(112̄0) In₃GaN₄ surface (space group R3m), 8.6 Å film by PET-OMAD-S (machine-learned potential) → surface energy σ 1.38 J/m²
(110) zinc-blende magnesium selenide surface (space group F4̄3m), 10.5 Å film by r2SCAN → surface energy σ 0.55 J/m²
hcp Mg (space group P63/mmc), (0001) surface, 10.3 Å film by LDA (remark: doubtful: it includes the strain energy of another functional's geometry) → surface energy σ 0.63 J/m²; vs measured: Mg (P63/mmc): mean surface energy = 0.79 J/m²
(100) Pb₃CdTe₄ surface (space group C2/m), 21.9 Å film by PBE (remark: doubtful: it includes the strain energy of another functional's geometry) → surface energy σ 0.31 J/m²
(100) PtNiSi surface (space group I4̄m2), 7.8 Å film by PBE (remark: doubtful: it includes the strain energy of another functional's geometry) → surface energy σ 1.52 J/m²
(001) wolframite-type scandium orthotantalate surface, 5.2 Å film by MACE-MPA-0 (machine-learned potential) → surface energy σ 1.08 J/m²
(100) TiNiSi₂ surface (space group Pmn2₁), 9.5 Å film by LDA → surface energy σ 1.76 J/m²
(100) MnP-type nickel monosilicide surface, 5.1 Å film by PBE (remark: doubtful: it includes the strain energy of another functional's geometry) → surface energy σ 2.19 J/m²
(010) IrMoO₅ surface (space group Amm2), 5.9 Å film by r2SCAN (remark: doubtful: it includes the strain energy of another functional's geometry) → surface energy σ 0.95 J/m²
(100) Ga₂PAs surface (space group C2/m), 19.7 Å film by PBEsol+D3 → surface energy σ 1.29 J/m²
(112̄0) GaBN₂ surface (space group P3m1), 5.7 Å film by PBEsol → surface energy σ 0.38 J/m²
(010) Hf₂ZrWC₄ surface (space group C2/m), 8.0 Å film by PET-MAD-S 1.6 (machine-learned potential) → surface energy σ 3.34 J/m²
(100) LaCu₂Sn₂ surface (space group P4/nmm), 8.9 Å film by PBEsol → surface energy σ 1.09 J/m²
(112̄0) Nb₂CP surface (space group P6₃/mmc), 6.5 Å film by PET-OMat-S (machine-learned potential) → surface energy σ 2.16 J/m²
(001) ZrTiSiGe surface (space group P2₁/m), 13.6 Å film by PBE (remark: doubtful: it includes the strain energy of another functional's geometry) → surface energy σ 2.43 J/m²
(100) Ga₂AlAsSb₂ surface (space group I4̄m2), 10.7 Å film by PBE+D3(BJ) (remark: doubtful: it includes the strain energy of another functional's geometry) → surface energy σ 0.59 J/m²
(110) indium(II) telluride surface (space group C2/m), 8.3 Å film by PW91 (remark: doubtful: it includes the strain energy of another functional's geometry) → surface energy σ 0.07 J/m²
(001) rock-salt zirconium monocarbide surface, 11.8 Å film by PET-MAD-S 1.6 (machine-learned potential) → surface energy σ 1.82 J/m²; vs measured: ZrC (Fm-3m): mean surface energy = 0.9 J/m²
(112̄0) YAlInN₃ surface (space group P3m1), 4.8 Å film by PBE (remark: doubtful: it includes the strain energy of another functional's geometry) → surface energy σ 1.95 J/m²
(112̄0) 6R-calcium disilicide surface, 3.9 Å film by r2SCAN (remark: doubtful: it includes the strain energy of another functional's geometry) → surface energy σ 0.91 J/m²
(110) HfTiN₂ surface (space group P4/mmm), 8.8 Å film by MACE-MPA-0 (machine-learned potential) → surface energy σ 1.27 J/m²
(101̄0) tantalum mononitride surface (space group P6₃/mmc), 5.1 Å film by PET-OMat-S (machine-learned potential) → surface energy σ 1.68 J/m²
(001) Ti₂MoSi₆ surface (space group C222), 13.0 Å film by MACE-MPA-0 (machine-learned potential) → surface energy σ 1.71 J/m²
CoNiCu (space group P3m1), (11-20) surface, 3.7 Å film by MACE-MPA-0 (machine-learned potential) → surface energy σ 2.10 J/m²